Computed values

1. K2Na2PdSe3 (Cmcm): r²SCAN+rVV10 calculated least direct gap 1.35 eV
2. LaSbSe (Pnma): HSE06 hybrid DFT calculated least direct gap 0.87 eV
3. BaCdO8S2 (C2/c): HSE06 hybrid DFT calculated least direct gap 6.44 eV, density 3.95 g/cm³
4. Sr2NiO2Br2 (I4/mmm): r²SCAN+U+rVV10 calculated least direct gap 2.36 eV
5. AuCs3Se2 (R-3c), spin-unpolarized: GGA-PBE calculated least direct gap 1.87 eV
6. LiPO3 (C2/c): HSE06 hybrid DFT calculated least direct gap 8.19 eV
7. dolerophanite (Cu2O5S): r2SCAN meta-GGA calculated least direct gap 0.81 eV
8. Rb2W3Mo3S6 (P-6): r2SCAN meta-GGA calculated least direct gap 0.42 eV
9. BaSrBe4As4 (P4/mmm): HSE06 hybrid DFT calculated least direct gap 0.73 eV
10. MnNaO2 (I4_1/amd): r²SCAN+U+rVV10 calculated least direct gap 1.91 eV
11. AsAuSi (R3m): HSE06 hybrid DFT calculated least direct gap 1.92 eV
12. SSe3W2 (R3m): HSE06 hybrid DFT calculated least direct gap 1.93 eV
13. H3PdRb3 (P4/mmm): HSE06 hybrid DFT calculated least direct gap 2.30 eV
14. Br4CdV (P2/m): HSE06 hybrid DFT calculated least direct gap 3.22 eV
15. KO6SiV2 (Cc): r²SCAN+U calculated least direct gap 0.70 eV
16. CsBiHgTe3 (Cmcm): HSE06 hybrid DFT calculated least direct gap 1.15 eV
17. Cd2OS (C222): HSE06 hybrid DFT calculated least direct gap 1.23 eV, density 5.57 g/cm³, energy above competing phases 56 meV/atom
18. CuRb2Sb (Cmcm): HSEsol calculated least direct gap 1.85 eV, calculated band gap with spin-orbit coupling 1.79 eV, density 4.20 g/cm³, energy above competing phases -15 meV/atom
19. Ca2O8Ti3 (C2/m): HSE06 hybrid DFT calculated least direct gap 4.63 eV
20. LiCoCrO3(PO4) (P1): r²SCAN+U calculated least direct gap 1.55 eV
21. LiLuSe4Si (Pmn2_1): HSE06 hybrid DFT calculated least direct gap 1.88 eV
22. delafossite AgO2Sc (R-3m): r²SCANh calculated least direct gap 4.01 eV, density 5.59 g/cm³, energy above competing phases -32 meV/atom
23. Ba3MgS4 (I-43m): HSE06 hybrid DFT calculated least direct gap 3.35 eV
24. α-Bi2O3: HSE06 hybrid DFT calculated least direct gap 3.58 eV; vs measured: Bi2O3 (β, tetragonal, P-421c): band gap 2.58 eV
25. Al3CrO6 (R-3c): r²SCAN+U calculated least direct gap 3.99 eV
26. BaMgMo2O8 (P-3m1): HSE06 hybrid DFT calculated least direct gap 5.93 eV, density 3.94 g/cm³, energy above competing phases 5 meV/atom
27. Cl4Fe2O (C2/m): r²SCAN+U+rVV10 calculated least direct gap 2.50 eV
28. Br4Cs2GeI2 (C2/m): HSEsol calculated least direct gap 0.74 eV, calculated band gap with spin-orbit coupling 0.75 eV, density 4.47 g/cm³, energy above competing phases 58 meV/atom
29. CdF3Tl (P4mm): HSE06 hybrid DFT calculated least direct gap 5.39 eV
30. H4K2Pd (P4/mmm): r²SCANh calculated least direct gap 2.67 eV, density 2.46 g/cm³
31. Na3Mg3As2P (P4/nmm): HSE06 hybrid DFT calculated least direct gap 1.92 eV
32. Cs3BiBr6 (R-3c): GGA-PBE calculated least direct gap 3.58 eV